r²SCAN gives the (100) surface of TaNbMo2 (Cmm2) (9.5 Å film) a vacuum work function of 3.71 eV.
PBEsol gives the (10-10) facet of YbZnPb (P6<sub>3</sub>mc) (8.1 Å thick film) a vacuum work function of 4.26 eV.
r²SCAN predicts that the (001) facet of Ta<sub>3</sub>Mo (Imma) (9.2 Å thick film) has a vacuum work function of 4.92 eV.
BEEF-vdW predicts that a (110)-oriented slab of BaPdGa (thickness ≈ 10 Å, indices referred to the ordered cell) has a vacuum work function of 2.63 eV.
TASK gives niobium substituting for zirconium (NbZr) in a sheet of ordered Zr<sub>0.5</sub>Ti<sub>0.5</sub>S<sub>2</sub> (substitution level 1/6) a vacuum work function of 5.43 eV.
r2SCAN+D3(BJ)-ATM predicts that the (101) facet of PdAuIn<sub>4</sub> (P4/mmm) (11.1 Å thick film) has a vacuum work function of 4.14 eV.
r²SCAN gives the (100) facet of KRh<sub>2</sub>P<sub>2</sub> (I4/mmm) (5.8 Å thick film) a vacuum work function of 4.12 eV.
BEEF-vdW predicts that the (110) facet of Ca<sub>2</sub>NiCuSn<sub>4</sub> (Amm2) (7.8 Å thick film) has a vacuum work function of 4.03 eV.
PBEsol predicts that the (110) surface of Ta8Nb (I4/mmm) (20.9 Å film) has a vacuum work function of 4.84 eV.
mBEEF gives the (10-10) facet of HfV<sub>2</sub>B<sub>6</sub> (P6/mmm) (18.2 Å thick film) a vacuum work function of 5.50 eV.
rev-vdW-DF2 predicts that the (10-11) facet of TiMo<sub>4</sub> (R-3m) (11.0 Å thick film) has a vacuum work function of 3.86 eV.
r²SCAN predicts that the (10-10) facet of Hf<sub>3</sub>Cu<sub>4</sub>Si<sub>2</sub> (P-62m) (21.6 Å thick film) has a vacuum work function of 3.49 eV.
r2SCAN-L predicts that a (110)-oriented slab of Zr<sub>2</sub>TiCu (~11 Å thick, outermost Cu replaced by Au) has a vacuum work function of 3.94 eV.
HSE06 gives a (10-11)-oriented slab of Mg<sub>2</sub>LaAs<sub>2</sub> (slab thickness of about 10 Å, indexed in the ordered cell, As atoms nearest the surface replaced with Bi) a vacuum work function of 4.46 eV.
HSE06 predicts that the (101) surface of Hf4NiSi (P4/mcc) (8.0 Å film) has a vacuum work function of 3.56 eV.
PBEsol+U predicts that a (001)-oriented slab of Ni<sub>4</sub>ZnO<sub>5</sub> (thickness ≈ 7 Å, indexed as {110} in the underlying cubic cell) (remark: not the ground state; doubtful) has a vacuum work function of 3.92 eV.
HSE06 predicts that the (0001) facet of NbIr<sub>3</sub> (P6<sub>3</sub>/mmc) (8.9 Å thick film) has a vacuum work function of 5.48 eV.
r²SCAN predicts that the (10-11) facet of BaGa<sub>2</sub>Ge<sub>2</sub> (P-3m1) (10.0 Å thick film) (remark: doubtful) has a vacuum work function of 3.30 eV.
PBEsol predicts that the (010) facet of Ni<sub>7</sub>Al<sub>3</sub> (C2/m) (5.4 Å thick film) has a vacuum work function of 4.79 eV.
PBEsol predicts that the (10-10) facet of Sc<sub>2</sub>Mn<sub>3</sub>Ge (P6<sub>3</sub>/mmc) (8.5 Å thick film) has a vacuum work function of 3.69 eV.
SG4 predicts that the (110) facet of Ti<sub>3</sub>MoNi<sub>2</sub> (P4/mmm) (6.6 Å thick film) has a vacuum work function of 4.29 eV.
HISS predicts that the (10-11) facet of LaAg<sub>8</sub>Te<sub>6</sub> (R-3) (12.6 Å thick film) has a vacuum work function of 5.74 eV.
LDA gives the (101) facet of AgAl<sub>4</sub> (I4/mmm) (11.4 Å thick film) a vacuum work function of 4.16 eV.
rVV10 gives a two-dimensional crystal of Ni<sub>5</sub>SnSe<sub>2</sub> (I4/mmm) (2L) a vacuum work function of 4.85 eV.
HSE06 gives the (110) facet of RhCoAl<sub>2</sub> (Fm-3m) (12.3 Å thick film) a vacuum work function of 4.83 eV.
HSE06 predicts that a (001)-oriented slab of WCr (~13 Å slab cut parallel to {110} of the cubic parent structure, with V occupying the outermost Cr sites) has a vacuum work function of 5.07 eV.
mBEEF predicts that the (010) facet of Sr<sub>2</sub>Ag<sub>2</sub>In (C2/c) (12.2 Å thick film) has a vacuum work function of 3.01 eV.
PBEsol predicts that the (110) facet of Mg<sub>3</sub>Au<sub>2</sub>Zn<sub>2</sub> (Cmmm) (11.9 Å thick film) has a vacuum work function of 4.37 eV.
HSE12 gives the (11-20) facet of FeCo<sub>4</sub>Ni (P3m1) (3.7 Å thick film) (remark: doubtful: the run may have ended in a false, metastable or unconverged electronic or spin state) a vacuum work function of 4.02 eV.
r2SCAN+SOC gives the (010) surface of PdAuBi4 (P21/c) (3.4 Å film) a vacuum work function of 4.46 eV.
HSE06 predicts that the (101) facet of LaPd<sub>4</sub>Sn<sub>2</sub> (I4/mcm) (14.6 Å thick film) has a vacuum work function of 4.03 eV.
PBEsol predicts that the (010) facet of NbRhNi (Amm2) (3.6 Å thick film) has a vacuum work function of 4.31 eV.